Computed values

| Formula | Symmetry | System | Functional | Result |
|---|---|---|---|---|
| MgAgCsTe2 | I-4m2 | - | HSEsol | computed smallest direct gap 2.360 eV |
| monoclinic Ag2CO3 | - | +2.25% shear strain between [001] and [010] | DFT-HSE06 | computed smallest direct gap 2.811 eV; E_strain 0.408 meV atom⁻¹; shear stress component 0.442 GPa |